DFT-r2SCAN gives C4 Fe1 La3 in C2/m, monoclinic a K0 of 89 GPa.
r2SCAN+U gives CdScPuO6 in P-31c a magnetic moment on the plutonium atom of 1.24 μB and a magnetic moment on the oxygen atom of -0.08 μB.
r2SCAN+rVV10 predicts that C6H7NO6S2 in P-1, triclinic has a H–O nearest-neighbor distance of 0.97 Å, a C–H nearest-neighbor distance of 1.08 Å, a nearest-neighbour C–C distance of 1.38 Å, an O–N nearest-neighbor distance of 1.41 Å and an O–S nearest-neighbor distance of 1.43 Å.
DFT-r2SCAN gives Y5IrAu4 in P4/mmm a Bader volume averaged over Y sites of 15.2 Å³, a Bader volume averaged over Ir sites of 28.7 Å³ and a Bader volume averaged over Au sites of 29.8 Å³.
r2SCAN+rVV10 gives C2H10CeCl3O3 in P-1, triclinic a mean Bader charge on cerium atoms of 2.19 e, a mean Bader charge on hydrogen atoms of 0.28 e, a mean Bader charge on carbon atoms of 0.44 e, a mean Bader charge on oxygen atoms of -1.21 e and a mean Bader charge on chlorine atoms of -0.73 e.
DFT-r2SCAN gives PdAuSn4 in P4/mmm an ωp of 6.74 eV, a √⟨v_F²⟩ of 10.2 ×10⁵ m/s, a λ × ρ0 of 11.5 ×10⁻¹⁶ Ω m², a smallest intraband plasma frequency of 6.67 eV, a ħω_p (max) of 6.87 eV and a product of resistivity and electron mean free path along the most favourable axis of 11.1 ×10⁻¹⁶ Ω m².
r2SCAN+rVV10 gives Ga1 O3 Rh1 in Cmc21, orthorhombic a hole DOS mass mdh of 4.5 m_e, a VB effective density of states at 300 K of 2.4e+20 cm⁻³ and an energy separation ΔE to the next valence band of 0.00 eV.
DFT-r2SCAN predicts that Al3 Ga1 Pd2 Sc2 in Cm, monoclinic has a width of the energy range where the principal components of Re ε differ in sign of 0.00 eV and an average interband contribution to Im(ε) in the 800–2500 nm range of 31.